DFT results

Calculations on a Zn atom (bonded to 4 O; 3.91 Å from the defect) at interstitial H (charge -1; as a hydroxyl; nearest metals In at 2.5 Å, Zn at 2.5 Å, Zn at 2.6 Å, Zn at 2.6 Å and Zn at 2.7 Å) in indium zinc oxide (amorphous, 1 In per 3 Zn) with r2SCAN (remark: not checked against measurements; a learned potential made the glass; it may ionize in a larger cell; metals trap two of the electrons, and in HSE06 such forms are almost never as stable as charge +1; includes a lasting rearrangement of the glass; without the cell's charged background, about 0.2 eV higher per unit of positive charge; with the core hole its sign may differ) yield an initial-state Zn 1s core-level binding energy shift relative to the Zn average in the defect-free film of -0.24 eV and a Zn 1s binding energy shift in the initial-state approximation, relative to the same atom without the defect of -0.28 eV. Calculations on the CCCHCCF2* → CCCHCCF* + F* step on the (101) face of Al/Cu-terminated θ-CuAl2 with rev-vdW-DF2 (remark: the saddle has no imaginary mode on a rigid slab) yield a transition-state C–F bond length for the bond being broken of 1.47 angstrom, a q_Bader(ads) at the TS of -2.11 e and a zero-point energy correction to the forward activation energy of -0.04 eV. With r2SCAN-D4/SMD//B3LYP-D4, we obtain for the aqueous oxidation of the Ge-Si bond of Ge(OH)3-SiH3 (a cluster model of SiGe) by peracetic acid with HF (3 further explicit waters, etchant at 1 mol/L, its parts already together, multistep oxidation) (remark: this method missed its lab check) a complexation free energy at 25 °C (reactant complex minus separated reactants) of 16.3 kJ mol⁻¹, a ΔG_TS1 relative to the sum of the isolated reactants (Ge–F bond making, T = 25 °C) of 43.1 kJ mol⁻¹, a Gibbs energy change from the separated reactants to the first intermediate (adduct) at 25 °C of 26.0 kJ mol⁻¹, a Gibbs energy of the second transition state relative to the separated reactants (Si-F forms and Ge-F breaks, 25 °C) of 57.2 kJ/mol, a ΔG(Int2) relative to separated reactants at 25 °C, with the bond still whole of 37.7 kJ mol⁻¹ and a Gibbs energy of the third intermediate relative to the separated reactants (with the bond whole, 25 °C) of 36.8 kJ/mol. With r2SCAN, we obtain for ZnTe (F-43m) with P on 3.12% of the Te sites (5.6×10²⁰ cm⁻³) (periodic array of neutral dopants, at the undoped r2SCAN+rVV10 lattice) (remark: not checked against measurements) a mean linear strain ε_lin if the fixed-cell constraint were released of -0.386 %, a Δa/a per unit doping concentration of -6.94 Å3 and a calculated lattice-strain component of ΔEg upon doping of 0.059 eV. With r2SCAN+rVV10, we obtain for an isolated O adatom on Cu(110) (remark: this method missed its lab check on barriers) a minimum activation energy for surface diffusion by hopping of 0.141 eV and a hopping diffusion barrier E_hop along the next-easiest direction after the easiest of 0.452 eV. Calculations on the Hf_{Si}–Cu_{i} complex in α-quartz SiO2 (space group P3_221, trigonal) (charge +2, spin 1/2, about C1 symmetry, nucleus: O with 1 Si at 1.65 Å, 1 Hf at 2.00 Å and 1 Cu at 2.08 Å, 2.08 Å from the atom with the most spin) with HSE06 yield a smallest-magnitude principal value of the ¹⁷O hyperfine tensor of -22.8 MHz, an intermediate-magnitude principal value of the ¹⁷O hyperfine tensor of -22.9 MHz, a ¹⁷O HFC principal value Aii (greatest in magnitude) of -54.1 MHz and a core contribution to the ¹⁷O Fermi contact term of 7.76 MHz. With PBEsol ΔSCF on r2SCAN+rVV10 geometries, we obtain for a C atom (bonded to H and 2 C) of intact adsorbed hexafluoroacetylacetone (enol) on fluorinated wurtzite ZnO(10-10) (F coverage 11.9 nm⁻²) (surface coverage 0.75 nm⁻²) (remark: not checked against measurements; the surface is metastable, as it has a lower form; at best metastable, as a reacted form is lower; a bond of the surface opens; less sure, as electrons probably drifted into a level that the hole pulls down) a C 1s XPS chemical shift with respect to gaseous hfacH (C bonded to H and 2 C) of 0.00 eV. Calculations on layered hexagonal (held flat) AlN with C on 2.08% of the anion sites and O on 2.08% of the anion sites (unstrained Al48CN46O supercell) with HSE06 on r2SCAN+rVV10 geometries (remark: not checked against measurements) yield a VBM relative to wurtzite, aligned at the anions of 0.79 eV and an E_CBM − E_CBM(wurtzite), aligned at the anions of 0.33 eV. Calculations on an O atom (bonded to 2 In and 2 Ga at 1.90 to 2.28 Å) in amorphous In-Ga oxide (In:Ga = 2:1) (defect-free, quenched sample 8) with r2SCAN with semicore states (remark: such values missed their lab check; a learned potential made the glass) yield a nuclear quadrupole coupling constant C_Q of ¹⁷O of -3.61 MHz. With r2SCAN with semicore states, we obtain for an In atom (bonded to 6 O at 2.10 to 2.25 Å) in amorphous In-Ga-Zn oxide (In:Ga:Zn = 5:1:6) (defect-free, quenched sample 6) (remark: such values missed their lab check, which had only other elements; a learned potential made the glass; the sign means little, as η is near 1) a C_Q (e²qQ/h) of ¹¹⁵In of -174 MHz. With rev-vdW-DF2, we obtain for an ordered monolayer of the phosphonic acid C12H27O3P (R-PO(OH)2 → RPO3H* + H*, R = dodecyl, H* on a surface anion) on bare tetragonal SrTiO3(001), TiO2-ended (coverage 3.3 molecules nm⁻², 1 per surface cell) (remark: this kind of calculation missed its lab check; such tilts were far too large) an angle between the chain axis and the surface normal of 55 °. With HSE06, we obtain for V_O near the interface of orthorhombic Hf0.5Zr0.5O2 with its (100) face on amorphous Al2O3 (0.7 Å deep in the a-Al2O3 layer measured from interface 1, bonded to 2 Al and 1 Hf) (remark: one site in one model; a lower structure may be missing; this method missed its lab check) a defect charge transition energy (+2/+1) above the valence band edge of orthorhombic Hf0.5Zr0.5O2 of 4.42 eV, a (+2/+1) transition level below the conduction band minimum of orthorhombic Hf0.5Zr0.5O2 of 1.15 eV, a +2/+1 trap level above the valence band edge of amorphous Al2O3 of 4.06 eV and an Ec − E(+2/+1), amorphous Al2O3 of 1.38 eV.